r2SCAN + Boltzmann transport gives fcc copper (110) surface with 3.7 oxygen atoms per square nanometer, deposited at random sites and annealed (mean of 2 samples, 108 Å² surface cell) (remark: this method missed its lab check) a diffuseness 1 - p of electron scattering (share of drift momentum lost, 0 if specular) of 0.626, an added resistivity times thickness per surface of a thick film (averaged over current directions) of 8.24 μΩ cm nm, an added resistivity times thickness per surface of a thick film (current along [1-10]) of 7.95 μΩ cm nm and an added resistivity times thickness per surface of a thick film (current along [001]) of 8.53 μΩ cm nm. ωB97M-V/SMD//B3LYP-D4 predicts that In–O bond rupture by aqueous HF attack on indium silicate modeled as the [In(OH)3–OSi(OH)3]⁻ cluster (3 further explicit waters, etchant at 1 mol/L, a path on which the metal first binds the new group) (remark: this method missed its lab check; the metal has fewer neighbors than in many solids, so may react far more easily than its film; the metal may hold too few waters; ωB97M-V's barriers on metals are below measured ones; forms with a further bridge, which can be much lower, were left out) has a Gibbs energy barrier at 25 °C (largest rise from the reactants or any minimum reached first) of 40.0 kJ/mol and a log10 of the Eyring rate per bond in s⁻¹ (25 °C, 1 mol/L of etchant) of 5.8. r2SCAN+rVV10 predicts that the reaction Si-O + HBr → Si-Br + H-O of one molecule with one Si-O bond in Si32P4O74 supercell representing PSG with Si/P = 8 (at one 1.63 Å bond picked for a low product, with the attacked Si bonded to 4 O, and the leaving O to 2 Si at an angle of 137° to the bond) (remark: the glass is a bond-switching model; rough, as the saddle's unstable mode wasn't resolved) has a zero-point correction to the transition-state energy (relative to the free gas and the empty glass) of 0.11 eV. rev-vdW-DF2 gives the reaction ZnF* → Zn* + F* on Ru(0001) (remark: this method missed its lab check) an activation barrier from the adsorbed reactant of 0.34 eV. r2SCAN molecular dynamics gives one impact of a neutral 8 eV He atom on clean (100)-oriented tungsten surface (incident along the normal, on a line that passes 0.35 Å from W 1.5 Å below the top and 1.87 Å from W 3.1 Å below the top, slab at 0 K, at the moment of the greatest force on the projectile) (remark: one trajectory, not a mean) a force on the projectile of 18.5 eV/Å, a distance from the projectile to the nearest W atom of 1.35 Å, a depth of the projectile (below the host's highest atom, negative above it) of 0.28 Å and a kinetic energy of the projectile of 0.78 eV. PBE0-D3(BJ)/SMD//B3LYP-D4 predicts that the aqueous cleavage of the Si-O bond of Si(OSiH3)3-OH (a cluster model of SiO2) by water (3 further explicit waters, in pure water, associative path) (remark: this method missed its lab check) has a Gibbs energy of the reactant complex relative to the separated reactants (25 °C) of 11.7 kJ/mol, a Gibbs energy of the first intermediate relative to the separated reactants (adduct, 25 °C) of 58.8 kJ/mol, a Gibbs energy of the second intermediate relative to the separated reactants (adduct, 25 °C) of 77.0 kJ/mol, a Gibbs energy of the third intermediate relative to the separated reactants (adduct, 25 °C) of 59.9 kJ/mol and a Gibbs energy of the product complex relative to the separated reactants (25 °C) of 13.3 kJ/mol. DFT (r2SCAN) gives Co substituted on the Si site in the B20 CoSi(001)/O-terminated low-quartz SiO2(0001) coincidence interface (substituting for Si 1.2 Å from the interface plane, one antisite atom per 1.54 nm², matched at 8:7 surface cells, rotated by 0°, SiO2 strained by 2.9% and 1.8%) (remark: not checked against measurements; an idealized interface, with no sites tried inside the SiO2; the partner has distorted; the host has moments that may be an artifact; the interface was relaxed in a higher electronic state) a segregation energy from a substitutional site in bulk CoSi (negative if bound) of -0.95 eV. B3LYP-D4/C-PCM with 12 explicit outer waters gives aqueous-phase [Hf(OH)(H2O)7]3+ (dodecahedral, singlet) a mean bond length from Hf to hydroxide of 2.049 Å, a mean bond length from Hf to water of 2.265 Å, a mean number of hydrogen bonds donated to the outer waters of 13.5 and a mean number of hydrogen bonds accepted from the outer waters of 2.5. optB88-vdW//r2SCAN+rVV10 predicts that Mo(C6H6)2 adsorbed on a full inhibitor layer of butanethiol (bound by BuSH → C4H9S* + ½ H2; 5.9 per nm²) on Mo (110), bare (1.54 nm² cell) (remark: not checked against measurements; a structure isn't fully relaxed) has a molecular adsorption energy (negative if bound) of -0.39 eV. ωB97M-V without VV10//ωB97X-D3(BJ) predicts that gaseous AsH(OMe) (name: hydrido(methoxo)arsenic) (remark: not checked against measurements) has a mean static electronic polarizability of 7.57 Å³. PBEsol on r2SCAN+rVV10 geometries gives an unsupported 5-cation-layer (111) slab cleaved from ferroelectric o-ZrO2 (Pca21) (polar axis c, with 4 H2O taken up on each face per 46 Å² cell) (remark: the same calculation in r2SCAN+rVV10 missed its lab check; includes the effect of the field from its faces' net charge) an energy change from the bare film (per H2O taken up, negative if favorable) of -1.121 eV. DFT (r2SCAN) gives the Os_Ga defect in InGaZnO4 in P2/m (with its cations ordered, in its lowest form at each charge) (remark: the spin is unsure; not checked against measurements) a transition level above valence band (+2/+1) of 1.22 eV, a pressure coefficient of the transition level's height above the valence band (+2/+1) of -22 meV/GPa and a pressure coefficient of the transition level's depth below the conduction band (+2/+1) of 41 meV/GPa.